Calculations on Hf3RuRh2 (space group No. 123) with AM05 yield a density of states within about 0.2 eV of the Fermi level of 0.741 states/eV per atom.
Calculations on BaSnSb2O8 (space group No. 12) with hybrid DFT (HSE06) yield a calculated band gap of 3.60 eV.
Calculations on ordered Hf1.5Ti1.5Ni2Zn (space group No. 107) (ordered, space group I4mm, 78% unlike pairs) with DFT (r2SCAN) yield a formation energy of -0.29 eV/atom.
Calculations on HfZr2VN4 (space group No. 8) (+1.5% strain applied along the [100] axis) with PBEsol+DMFT yield a largest lasting moment of a d shell in the paramagnet of 2.019 μB and a largest instantaneous moment of a d shell of 2.470 μB.